triclinic Rh7Mn2Li11O20 (P-1, no. 2)
functional: r²SCAN+U
formation enthalpy: -1.69 eV/atom

rhombohedral AlLuF6 (R-3, no. 148)
functional: r2SCAN meta-GGA
calculated E_gap: 7.65 eV

rhombohedral GaAuFe6 (R-3m, no. 166)
functional: r2SCAN meta-GGA
formation enthalpy: 0.03 eV/atom

orthorhombic CaCl2O8 (Fddd, no. 70)
functional: r2SCAN meta-GGA
calculated E_gap: 6.28 eV

La3Pb (Pm-3m)
functional: r2SCAN meta-GGA
modulus of elasticity in shear: 23.2 GPa
modulus of elasticity: 59 GPa

monoclinic AuRbS (P2_1/m, no. 11)
functional: r²SCAN+rVV10
bulk elastic modulus: 14 GPa

orthorhombic BiAu2Li4Sb (Amm2, no. 38)
functional: r2SCAN meta-GGA
net magnetic moment μ: 0.00 μ_B/atom

tetragonal SrHBr (P4/nmm, no. 129)
functional: r²SCAN+rVV10
density: 4.37 g/cm^3
ΔE vs. competing phases: -53 meV atom⁻¹
E_coh: 3.55 eV/atom
expt.: density 4.24 g/cm³ (PbFCl type)